First-principles data

HISS gives Zn on Ga's site next to a vacancy of Ga in wurtzite GaN (space group P63mc) (net spin 2 μB at charge 0 and 3 μB at charge -1, in a metastable form at charge 0) (remark: the same atoms are lower as another defect; may be a broken-symmetry spin state; the spin is unsure; the carrier changes its orbital on the way; such barriers missed their lab check, and real ones can be far lower) a nonradiative hole capture barrier in the Marcus approximation, charge state -1 before capture of 0.31 eV. r2SCAN predicts that cubic indium monoarsenide (InAs) (space group F-43m) (constant hydrostatic P = −2 GPa, tension ∥ [111], other σij relaxed, σ and ε referenced to the state under P alone) has a volume change at 14.1% tensile strain of 10.9 %, a volume change at 15% tensile strain of 11.8 %, a volume change at 16.2% tensile strain of 13.2 % and a volume change at 17.5% tensile strain of 14.6 %. HISS gives a vacancy on the Zr sublattice in zircon (ZrSiO4) (N↑ − N↓ equivalent to 0 μB at q = -2 and 1 μB at q = -3) (remark: one charge is never the lowest (negative U)) a ΔQ (-2/-3) of 6.10 amu^½ Å and a maximum displacement of any atom between the q = -2 and q = -3 geometries of 0.87 angstrom. PBEsol on HSE06 geometries gives a pair made of Mg at the Ga position and a vacancy on the P sublattice in 3C-gallium monophosphide (charge +1, spin 1/2, about C3v symmetry, nucleus: Ga with 4 P at 2.36 to 2.39 Å, 3.66 Å from the atom with the most spin, mean of 6 alike) (remark: this charge is never the stable one) a site spin magnetisation (Voronoi-cell integration) of 0.007 electrons. r2SCAN predicts that an O atom (bonded to 1 In and 3 Ga; 3.35 Å from the defect) at an O vacancy (charge 0; the missing O was bonded to 1 In and 2 Ga; nearest metals Ga at 1.8 Å, In at 1.8 Å, Ga at 2.6 Å, Ga at 3.3 Å and Ga at 3.3 Å) in a-In–Ga–Zn–O with cation ratio In:Ga:Zn = 1:4:1 (remark: such values missed their lab check; a learned potential made the glass) has a ¹⁷O NMR quadrupolar coupling parameter C_Q of 2.56 MHz and a quadrupole asymmetry parameter η of 0.46. BEEF-vdW on rescaled rev-vdW-DF2 geometries gives Mo in place of one N atom 0.8 Å below the N-terminated ε-TaN(10-11) surface (Mo relaxes off the site) (remark: the same calculation in rev-vdW-DF2 missed its lab check on pure metals) a substitution energy E_sub, Mo on N site, μ_Mo = μ(bulk Mo), μ_N = μ(NH3, gas) − 3/2 μ(H2) of 2.68 eV. PBE0-D3(BJ)/SMD//B3LYP-D4 gives the aqueous oxidation of the Si-P bond of Si(OH)3-PH2 (a cluster model of phosphorus-doped silicon) by peracetic acid (explicit solvation by 3 extra waters, 1 molar etchant, oxidation in more than one elementary step) (remark: this method missed its lab check; B3LYP-D4 and ωB97M-V disagree, so the saddle may be misplaced) a Gibbs free energy barrier at 25 °C (largest rise from the reactants or any preceding minimum) of 67.9 kJ/mol and a decadic logarithm of the Eyring–Polanyi rate per bond in s⁻¹ at 25 °C with etchant at 1 mol dm⁻³ of 0.9. PBEsol on HSE06 geometries gives a Ge dangling bond (backed by two Ge and one O) with added Cl (charge 0; 0.1 Å into the amorphous HfO2 from the interface; nearest its centre are Cl at 1.1 Å, Ge at 1.1 Å and O at 2.2 Å) in a stack of HfO2 on (001) germanium (remark: atoms' shifts narrowly missed their lab check; one small model of the interface) an initial-state contribution to the defect-induced Ge 2p binding-energy shift of an atom 1.1 Å from the defect's center of 0.29 eV, an initial-state contribution to the defect-induced O 1s binding-energy shift of an atom 2.2 Å from the defect's center of 0.00 eV, an initial-state contribution to the defect-induced Ge 2p binding-energy shift of an atom 2.7 Å from the defect's center of 0.04 eV, an initial-state contribution to the defect-induced Ge 2p binding-energy shift of an atom 3.1 Å from the defect's center of 0.06 eV, an initial-state contribution to the defect-induced O 1s binding-energy shift of an atom 3.2 Å from the defect's center of -0.30 eV and an initial-state contribution to the defect-induced Hf 4f binding-energy shift of an atom 3.6 Å from the defect's center of 0.12 eV. r²SCAN-D4//ωB97X-D3(BJ) gives the gas-phase dissociative electron attachment e⁻ + SeH(NiPr2) → Se(NiPr2) + H⁻ (remark: not checked against measurements) a 0 K thermochemical limit for the reaction of 1.79 eV. HSE06 on r²SCAN geometries gives an H on metal at an O vacancy holding one H (charge -1; with two electrons trapped on metals) in amorphous indium zinc oxide with an atomic In:Zn ratio of 1:2 (remark: such values missed their lab check, which had only other elements; a learned potential made the glass; most sites may ionize in a larger cell; some sites include a lasting rearrangement of the glass; most sites are probably less stable than at charge +1) a mean absolute value of C_Q(H-2) over the 10 sites bonded to 2 Zn of 0.059 MHz. HSE06 gives a pair made of La at the Al position and Mg at the Al position in α-aluminum(III) oxide (space group R-3c) (charge 0, spin 1/2, about C1 symmetry, nucleus: Al with 6 O at 1.79 to 2.00 Å, 1.97 Å from the atom with the most spin) (remark: the isotropic part lacks core polarization) a principal ²⁷Al hyperfine coupling of smallest magnitude of -13.2 MHz, a principal ²⁷Al hyperfine coupling of second-largest magnitude of -14.6 MHz and a ²⁷Al principal hyperfine constant Aii (largest in magnitude) of -15.4 MHz. r2SCAN gives an O atom (bonded to 4 In; 3.74 Å from the defect) at interstitial H (charge -1; as H on metal; nearest metals In at 1.8 Å, Zn at 1.9 Å, Ga at 2.3 Å, In at 2.6 Å and In at 3.5 Å) in a-In–Ga–Zn–O with cation ratio In:Ga:Zn = 2:3:1 (remark: such values missed their lab check; a learned potential made the glass; usually not the lowest form at this charge; includes a lasting rearrangement of the glass; the sign means little, as η is near 1) a ¹⁷O NMR quadrupolar coupling parameter C_Q of -3.51 MHz and a quadrupole asymmetry parameter η of 0.94. r²SCAN+rVV10 gives tetragonal P42/nmc ZrO2 with Sc substituting 3.12% of the cation sites and H substituting 1.56% of the anion sites (σ = 0, single SQS configuration, Zr31ScO63H) (remark: this method missed its lab check) an average low-frequency dielectric constant at constant strain of 47.2, a smallest principal value of εr^S (static) of 18.5, a median principal value of the static relative permittivity tensor, constant strain of 60.6 and a highest principal static k value at fixed strain of 62.4. r2SCAN predicts that Zn diffusion by exchange with a vacancy in hexagonal tungsten monocarbide (WC) (space group P-6m2) (C-site substitutional–vacancy pair, vacancy also on the C site) (remark: this method missed its lab check) has an activation energy for diffusion with a frozen-in vacancy concentration of 2.69 eV. PBEsol predicts that the band of the N-H stretch of weakly hydrogen-bonded NH2 bonded to Hf and Si (the higher in wavenumber of 2 such; one mode per cell) at the reacting site after the step N-H* + Hf(NEtMe)4 → N-Hf(NEtMe)3* + HNEtMe on SiO2(101) (α-cristobalite, 4.9 NH2/nm²) (1.6 nm² per periodic cell) (remark: not checked against measurements; one of several forms of this termination; the product may have lower forms) has an out-of-plane IR intensity per cell of 22 km/mol. HSE06 on r²SCAN geometries predicts that an O atom (bonded to 2 Ga and 1 Zn; 2.79 Å from the defect) at an O vacancy (charge +2; the missing O was bonded to 2 Ga and 1 Zn; nearest metals Zn at 2.1 Å, Ga at 2.4 Å, Ga at 2.6 Å, Ga at 2.9 Å and Ga at 3.2 Å) in amorphous Ga-Zn oxide (Ga:Zn = 5:1) (remark: such values missed their lab check; a learned potential made the glass) has a ¹⁷O NMR quadrupolar coupling parameter C_Q of 5.68 MHz.